First-principles data

wurtzite-stannite Ag₂HgGeS₄ | MACE-MPA-0 (machine-learned potential) | B_0: 50 GPa
Pt₃Pd₄ (space group R3) | EAM (force field) | mean atomic volume: 14.7 Å^3/atom
hcp Ar (space group P63/mmc) | HSE06+D3 | calculated band gap: 10.20 eV; vs experiment: Ar (solid): band gap = 14.15 eV (20 K, from exciton series limit, vacuum ultraviolet reflectance)
Nb₄Ru₂CoCu (space group Amm2) | DFT-r2SCAN | density: 9.488 g/cc | average distance from each atom to its closest neighbor: 2.635 Å | lattice parameter along the a axis: 3.053 Å | unit-cell parameter b: 5.958 Å | lattice parameter c: 13.40 Å | average of the 14 shortest interatomic distances from the Nb site: 2.893 Å
C₂F₃N (space group P2₁/c), P = 1.5 GPa | HSE06+D3(BJ) | calculated band gap: 8.58 eV
V7Pd9 (space group I4/mmm) | HISS | density of electronic states g(E) within roughly 0.4 eV on either side of the Fermi level: 0.536 states/eV per atom
ordered Sr₀.₅Ca₀.₅Te₂ (space group P4/nbm), uniaxial [110] strain of +0.8% | PET-OMat-S (machine-learned potential) | elastic strain energy: 0.542 meV/atom | uniaxial stress (+ tensile, − compressive): 0.641 GPa
PbMn2STe2 (space group Imm2) | DFT-PBEsol (remark: not the ground state) | net spin moment: 1.64 Bohr magnetons per atom
C25H20BrNO3 (space group P1) | rVV10 | longest H bond length in the first coordination shell: 1.103 Å
TaGeW₂Si₂ (space group Amm2), cell parameters taken from HfGeW₂Si₂ | DFT-r2SCAN | average distance from each atom to its closest neighbor: 2.601 Å | average of the 10 shortest interatomic distances from the Ta site: 2.742 Å
Ni₃Pt₂Ag (space group Cm), cell parameters taken from Ru₃Pt₂Ag | PBEsol+DMFT | maximum dynamically screened moment of a d shell in the paramagnetic state: 0.581 μ_B | instantaneous d-shell moment (maximum over sites): 1.065 μ_B | mass enhancement factor: 2.554
MgLu3Rh3Zn2 (space group Amm2) | DFT-PBEsol | ΔE_f: -0.65 eV per atom
CrB₂ (space group R3̄m) | DFT-PBEsol | density of electronic states g(E) within roughly 0.2 eV on either side of the Fermi level: 0.405 states/eV per atom
Cs₂TeCl₄Br₂ (space group I4/mmm) | PET-MAD-S 1.6 (machine-learned potential) | Hill shear modulus: 6.41 GPa | isotropic Young's modulus in the Voigt–Reuss–Hill (VRH) scheme: 16.26 GPa | second-order elastic constant C11: 20.26 GPa | second-order elastic constant C12: 5.60 GPa | second-order elastic constant C13: 9.03 GPa | second-order elastic constant C33: 17.21 GPa
Mn2CuIn3 (space group P4/mmm) | MACE-MPA-0 (machine-learned potential) | B_0: 66 GPa
Sc₂InS (space group R3̄m) | DFT-HSE06 | B_0: 82 GPa